Simulation summary

According to RPBE//rev-vdW-DF2, the reaction Al(CH3CH(CH2)CH3)3* + Ni(tmeda)Cl2* → Al(CH3CH(CH2)CH3)3Cl* + Ni(tmeda)Cl* on Al/Ni-terminated NiAl(110) (tmeda: tetramethylethylenediamine) (remark: only an estimate, as no saddle converged) has an activation barrier with respect to the separately adsorbed reactants of 1.06 eV. According to rev-vdW-DF2, CoH(ads) + H(ads) → Co(ads) + H$_{2}$(ads) on Si-terminated CoSi$_{2}$(111) (remark: this method missed its lab check; probably too high; only an estimate, as no saddle converged) has an activation barrier with respect to the separately adsorbed reactants of 0.53 eV. At the RPBE//rev-vdW-DF2 level, the reaction CCHCHCHC* + O* → CCHCHCC* + OH* on the Rh(211) surface shows an activation barrier with respect to the separately adsorbed reactants of 1.82 eV. According to optB88-vdW//rev-vdW-DF2, the reaction WCl$_{2}$* + H* → WCl* + HCl* on the W(110) surface (remark: the same calculation in rev-vdW-DF2 missed its lab check; only an estimate, as no saddle converged) has an activation barrier with respect to the separately adsorbed reactants of 2.72 eV. At the RPBE//rev-vdW-DF2 level, the reaction CoCp(CO)2* + H* → Co(CO)2* + CpH* on Co/Si-terminated CoSi(100) (remark: only an estimate, as no saddle converged) shows an activation barrier with respect to the separately adsorbed reactants of 1.20 eV. According to RPBE//rev-vdW-DF2, the reaction MoO2(acac)2* + H* → MoO2(acac)* + Hacac* on Mo(110) precovered with 9.1 H per nm² (1.75 nm² cell, Hacac: acetylacetone (enol), acac: acetylacetonate) (remark: the barrier may be too high, as the path starts above the reactants' lowest state; the barrier may be too low, as DFT didn't follow the whole path; a lower path may have been missed; DFT didn't follow the whole path) has an activation barrier with respect to the separately adsorbed reactants of 2.41 eV. According to r2SCAN+rVV10//rev-vdW-DF2, the reaction CH$_{3}$CH* + O* → CH$_{3}$C* + OH* on the Cu(111) surface (remark: the same calculation in rev-vdW-DF2 missed its lab check) has an activation barrier with respect to the separately adsorbed reactants of 1.01 eV. According to optB88-vdW//rev-vdW-DF2, the reaction MoI* + H* → Mo* + HI* on Si-terminated hexagonal MoSi2(10-11) (remark: the same calculation in rev-vdW-DF2 missed its lab check) has an activation barrier with respect to the separately adsorbed reactants of 2.44 eV.